Computed values

## pristine Ru(0001) compared with an amorphous Si3N4 surface carrying 4.3 NH2 and 4.3 NH groups per nm², initial uptake of bis(ethylcyclopentadienyl)ruthenium after the inhibitor benzaldehyde (100 Pa; a layer with a one-molecule gap in each cell wherever it stays), precursor at 10 Pa
transition-state theory on rev-vdW-DF2//r²SCAN+rVV10 (no better than guessing on published processes) results
remark: this method missed its lab check on sticking probabilities; first steps on ideal surfaces, not a film's selectivity; one patch of a glass that a learned potential made; the slab has a lower form; this approach missed its lab check on selectivity; uptake on Ru(0001) may be too high; uptake on Si3N4 is rough
log10 of the ratio of the uptake rate on Ru(0001) to that on Si3N4 at 150 °C: 24.2
log10 of the ratio of the uptake rate on Ru(0001) to that on Si3N4 at 250 °C: 20.0
log10 of the ratio of the uptake rate on Ru(0001) to that on Si3N4 at 350 °C: 16.9